First-principles data

Crystal & Symmetry & Method & Result \\
\hline
LiVWCl6 & P312 & r2SCAN+U & magnetic moment 0.00 μB per atom \\
AgTiO2F & I4/mcm & r²SCAN & electronic permittivity by r2SCAN 6.40 \\
BeH8Li2N4 & I-42m, no. 121 & HSE & calculated least direct gap 4.71 eV; density 1.27 g/cm³ \\
B4CrV & R3m, no. 160 & r²SCAN & magnetic moment 0.00 μB per atom \\
Tl4Cr8O25 & Cm & r2SCAN+U & largest atomic moment 2.29 μB; magnetisation 0.00 T; lead of parallel spins over the best other order -4 meV per magnetic atom \\
Ca2CdSb2 & Cmc21, no. 36 & HSE & calculated least direct gap 1.06 eV \\
AgRh3Zr8 & P4/mmm, no. 123 & r²SCAN & density 8.01 g/cm³; energy above competing phases 0 meV/atom; cohesive energy 5.86 eV/atom; states at Fermi level 0.65 per eV per atom \\
BaYb2F8 & C2/m & GGA-PBE & magnetic moment 0.18 μB per atom \\